Within r2SCAN meta-GGA, Ba4SSe3 (space group Cmmm, orthorhombic) (under biaxial strain of -2.4% in the (100) plane) is found to have a longest distance from Ba to its first shell of neighbours of 3.324 Å and a strain normal to the (100) plane of 1.813 %. Al4AsSb3 (space group P3m1, trigonal) was studied in BEEF-vdW, where its volume equals 28.8 Å³/atom. Within HSE06 hybrid DFT, Cd2HgZnS4 (space group R3m) is found to have a volume of 24.2 Å³/atom. Within PET-OMat-S (machine-learned potential), PdCoMn4Nb6 (space group I4/mmm, tetragonal) (remark: without LO-TO splitting) is found to have a highest zone-center phonon frequency of 269 cm-1.